ordered ZrIn$_{0.5}$Al$_{0.5}$ (P4/mmm)
functional: PBEsol
bulk modulus K: 107 GPa

CaNiZnAl2 (I4mm)
functional: PBEsol
bulk modulus K: 77 GPa

CaMgSn$_{2}$O$_{6}$ (R3)
functional: MACE-MPA-0 (machine-learned potential)
bulk modulus K: 129 GPa

RhNiCu6 (P4/mmm)
functional: PET-OMat-S (machine-learned potential)
bulk modulus K: 163 GPa

ordered Sr$_{0.75}$Ca$_{1.25}$NF (Cm)
functional: PET-MAD-S 1.6 (machine-learned potential)
bulk modulus K: 64 GPa

CuGaTeS (Cc)
functional: PBEsol
bulk modulus K: 69 GPa

In$_{3}$GaAsBi$_{3}$ (R3m)
functional: PET-OMat-S (machine-learned potential)
bulk modulus K: 33 GPa

Zr2Ti3Ir (R-3m)
functional: MACE-MPA-0 (machine-learned potential)
bulk modulus K: 133 GPa